Relaxed structures from a DFT study of the aqueous cleavage of the Si-O bond of Si(NH2)2(OH)-OSiH3 (a cluster model of silicon oxynitride) by HF with HCl; 3 further explicit waters, its parts already together

They can include metastable forms and fragments. Learned potentials proposed many of the starting structures.

The reactants' complex (1 Cl, 1 F, 16 H, 2 N, 5 O and 2 Si atoms, singlet), relaxed in B3LYP-D4 in a continuum of water:
27
pbc="F F F"
N 0.991 0.449 -1.268
Si 1.169 -0.009 0.361
N -0.28 0.716 1.202
O 1.142 -1.607 0.563
O 2.429 0.581 1.171
Si 3.781 1.514 1.346
F -1.835 2.449 -0.379
Cl -2.819 -1.203 1.63
O -1.051 -2.857 -0.31
O -1.319 -0.938 -2.351
O -3.095 0.514 -0.98
H 1.675 0.072 -1.928
H 0.835 1.437 -1.479
H -0.039 1.081 2.132
H -0.718 1.5 0.673
H 0.377 -2.145 0.212
H 3.494 2.574 2.339
H 4.135 2.118 0.041
H 4.882 0.649 1.827
H -2.412 1.613 -0.663
H -1.058 0.026 1.356
H -1.127 -3.823 -0.254
H -1.283 -1.744 -1.792
H -0.523 -0.432 -2.061
H -2.488 -0.028 -1.566
H -1.712 -2.491 0.329
H -3.153 -0.017 -0.148

The products' complex (1 Cl, 1 F, 16 H, 2 N, 5 O and 2 Si atoms, singlet), relaxed in B3LYP-D4 in a continuum of water:
27
pbc="F F F"
N 1.977 1.036 -2.682
Si 0.641 0.204 -1.557
N -0.638 -0.767 -0.462
O -0.506 0.78 -2.573
O 0.941 -0.008 2.178
Si 2.152 -0.915 2.852
F 1.328 -1.242 -1.918
Cl -3.1 1.116 0.787
O -3.162 0.457 -2.261
O 1.243 1.035 -0.278
O -1.482 0.062 3.221
H 1.918 0.719 -3.655
H 1.878 2.056 -2.7
H -1.146 -1.475 -1.002
H -0.186 -1.262 0.314
H 0.028 0 2.595
H 1.745 -2.338 2.973
H 3.312 -0.798 1.94
H 2.516 -0.407 4.199
H -3.472 -0.453 -2.388
H -1.357 -0.153 -0.035
H -2.053 0.374 2.476
H -1.475 0.607 -2.441
H 2.931 0.84 -2.361
H 1.059 0.72 0.642
H -1.812 -0.824 3.436
H -3.28 0.635 -1.298

An intermediate (1 Cl, 1 F, 16 H, 2 N, 5 O and 2 Si atoms, singlet), relaxed in B3LYP-D4 in a continuum of water:
27
pbc="F F F"
N -0.641 -1.419 -0.914
Si -0.218 -0.398 0.712
N 0.193 0.601 2.329
O 1.212 -1.195 0.907
O -1.567 -1.008 1.43
Si -3.17 -0.9 1.749
F -0.261 1.043 -2.799
Cl 2.454 -2.167 -1.781
O 2.101 0.781 -2.635
O -0.296 1.053 -0.088
O 2.282 2.169 -0.31
H -0.894 -2.38 -0.664
H -1.437 -1.041 -1.438
H 1.06 1.14 2.245
H -0.545 1.268 2.576
H 2.309 1.313 -1.821
H -3.549 -2.044 2.611
H -3.947 -0.948 0.485
H -3.465 0.373 2.452
H 0.792 0.915 -2.769
H 0.31 -0.02 3.136
H 2.305 3.134 -0.405
H 1.629 -1.617 0.118
H 0.153 -1.499 -1.567
H -0.435 1.059 -1.06
H 1.345 1.951 -0.113
H 2.279 -0.164 -2.385

An intermediate (1 Cl, 1 F, 16 H, 2 N, 5 O and 2 Si atoms, singlet), relaxed in B3LYP-D4 in a continuum of water:
27
pbc="F F F"
N -2.23 1.031 -0.254
Si -0.816 0.53 0.94
N 0.538 0.035 2.232
O 0.167 1.603 0.176
O -0.993 -1.027 0.498
Si -0.758 -2.613 0.174
F -1.731 1.056 2.191
Cl 2.808 -1.285 0.229
O 1.181 0.157 -2.117
O -1.481 -0.315 -2.747
O 2.801 1.805 0.728
H -3.128 0.622 0.026
H -2.035 0.681 -1.211
H 1.331 -0.445 1.765
H 0.927 0.828 2.753
H 3.225 2.306 0.014
H 0.026 -3.25 1.259
H -0.061 -2.777 -1.12
H -2.09 -3.262 0.098
H 0.863 0.863 -1.522
H 0.168 -0.617 2.932
H -0.506 -0.258 -2.608
H 1.685 -0.427 -1.507
H -2.37 2.044 -0.313
H -1.638 0.117 -3.6
H 3.005 0.859 0.531
H 1.112 1.739 0.452

An intermediate (1 Cl, 1 F, 16 H, 2 N, 5 O and 2 Si atoms, singlet), relaxed in B3LYP-D4 in a continuum of water:
27
pbc="F F F"
N -1.556 -2.389 -0.191
Si -1.079 -0.507 -0.341
N -0.779 -0.418 1.368
O -2.539 -0.253 -1.067
O 0.205 -0.947 -1.282
Si 1.373 -0.239 -2.201
F 3.06 1.011 1.721
Cl -3.027 2.802 -1.444
O 1.867 -1.065 1.803
O -0.623 1.316 -0.531
O 1.034 2.64 0.931
H -0.813 -2.954 0.233
H -2.407 -2.55 0.358
H 0.896 -0.853 1.624
H -0.831 0.501 1.807
H 1.792 2.092 1.237
H 0.775 0.563 -3.296
H 2.184 -1.334 -2.786
H 2.249 0.628 -1.378
H 2.566 0.099 1.744
H -1.239 -1.096 1.975
H 0.035 1.808 0.073
H -2.821 0.671 -1.262
H -1.73 -2.79 -1.118
H -1.353 1.953 -0.802
H 0.613 2.968 1.741
H 2.146 -1.655 1.084

An intermediate (1 Cl, 1 F, 16 H, 2 N, 5 O and 2 Si atoms, singlet), relaxed in B3LYP-D4 in a continuum of water:
27
pbc="F F F"
N 1.246 0.692 -1.569
Si -0.34 -0.332 -1.085
N -1.877 -1.409 -0.537
O -1.107 1.117 -0.427
O 0.362 -0.661 0.485
Si 1.564 -1.703 0.894
F 0.399 -1.747 -1.724
Cl 2.654 2.502 0.86
O -0.258 2.433 1.447
O -1.081 0.014 -2.612
O -0.695 0.271 2.835
H 1.02 1.393 -2.278
H 1.68 1.198 -0.776
H -2.138 -1.232 0.437
H -2.703 -1.219 -1.111
H -0.412 1.744 2.169
H 1.134 -3.122 0.796
H 2.775 -1.512 0.056
H 1.923 -1.427 2.307
H -0.637 1.892 0.566
H -1.686 -2.412 -0.614
H -1.645 0.101 2.933
H -1.597 1.627 -1.087
H 1.975 0.098 -1.975
H -0.869 -0.636 -3.295
H -0.433 -0.171 1.989
H 0.747 2.5 1.315

An intermediate (1 Cl, 1 F, 16 H, 2 N, 5 O and 2 Si atoms, singlet), relaxed in B3LYP-D4 in a continuum of water:
27
pbc="F F F"
N 1.091 0.144 -1.907
Si -0.626 -0.094 -1.047
N -2.219 -0.494 -0.022
O -0.389 1.412 -0.268
O 0.339 -0.975 0.386
Si 0.74 -2.617 0.465
F -0.68 -1.671 -1.675
Cl -1.894 1.594 2.514
O 0.993 0.403 2.393
O -1.487 0.488 -2.404
O 2.028 2.258 0.658
H 1.15 1.067 -2.348
H 1.886 0.076 -1.265
H -2.344 -1.497 0.149
H -2.242 -0.022 0.9
H 0.12 0.808 2.62
H -0.485 -3.44 0.499
H 1.608 -2.977 -0.673
H 1.482 -2.756 1.738
H 0.622 -0.394 1.213
H -3.053 -0.183 -0.53
H 1.992 3.201 0.877
H -0.89 1.583 0.558
H 1.245 -0.546 -2.648
H -1.643 1.442 -2.364
H 1.495 1.135 1.96
H 1.162 2.057 0.221

An intermediate (1 Cl, 1 F, 16 H, 2 N, 5 O and 2 Si atoms, singlet), relaxed in B3LYP-D4 in a continuum of water:
27
pbc="F F F"
N -0.126 -1.387 -0.215
Si -0.394 -0.359 1.191
N -1.244 0.977 0.036
O 0.716 0.843 1.567
O -1.818 -0.433 2.038
Si -2.369 -1.298 3.329
F 0.391 -1.487 2.21
Cl 0.13 2.706 -2.532
O 2.004 -0.691 -1.551
O 2.328 1.665 -0.555
O 0.97 0.017 -3.819
H 1.147 -0.999 -0.989
H -0.829 -1.341 -0.956
H 2.244 0.229 -1.162
H 1.604 0.171 -4.537
H 1.367 0.574 2.233
H -1.584 -0.993 4.551
H -2.31 -2.755 3.059
H -3.78 -0.9 3.546
H 1.657 -0.488 -2.489
H -0.672 1.351 -0.74
H -1.524 1.789 0.594
H -2.107 0.618 -0.387
H 0.022 -2.371 0.016
H 1.708 2.132 -1.166
H 0.677 0.919 -3.528
H 1.792 1.512 0.257

An intermediate (1 Cl, 1 F, 16 H, 2 N, 5 O and 2 Si atoms, singlet), relaxed in B3LYP-D4 in a continuum of water:
27
pbc="F F F"
N -0.855 -1.292 -1.165
Si -0.892 0.179 -0.28
N -1.67 -0.776 1.252
O 0.441 0.542 0.774
O -2.159 1.231 -0.162
Si -2.618 2.625 -0.919
F -0.125 1.049 -1.506
Cl 3.918 -0.808 -1.436
O 2.568 1.562 -0.064
O 1.634 -2.564 -0.194
O 1.322 -1.352 2.182
H -1.48 -2.064 -0.943
H -0.687 -1.245 -2.169
H -2.62 -1.091 1.032
H -1.757 -0.166 2.072
H 0.792 -0.179 1.445
H -3.9 3.047 -0.308
H -2.817 2.398 -2.37
H -1.605 3.689 -0.72
H 1.294 1.015 0.375
H -1.15 -1.606 1.557
H 2.44 2.267 -0.717
H 3.038 0.827 -0.551
H 0.811 -2.183 -0.58
H 2.362 -2.048 -0.617
H 1.556 -1.914 1.39
H 2.16 -1.143 2.624

An intermediate (1 Cl, 1 F, 16 H, 2 N, 5 O and 2 Si atoms, singlet), relaxed in B3LYP-D4 in a continuum of water:
27
pbc="F F F"
N 1.996 -0.844 -1.417
Si 0.164 -0.59 -0.801
N -1.648 -0.365 -0.122
O 0.623 1.12 -0.306
O 0.665 -1.091 0.763
Si 0.821 -2.5 1.567
F -0.234 -2.166 -1.299
Cl -2.493 2.401 1.645
O 0.509 1.791 2.219
O -0.28 0.107 -2.311
O -0.951 3.091 -0.986
H 2.148 -0.442 -2.346
H 2.678 -0.412 -0.787
H -1.934 -1.159 0.457
H -1.794 0.479 0.457
H -1.504 2.894 -1.758
H -0.485 -3.197 1.716
H 1.764 -3.425 0.883
H 1.353 -2.204 2.921
H 0.586 1.037 2.825
H -2.325 -0.302 -0.887
H -1.548 2.977 -0.206
H 0.677 1.299 0.688
H 2.243 -1.836 -1.48
H -0.643 -0.537 -2.934
H 0.068 1.871 -0.693
H -0.458 2.002 2.194
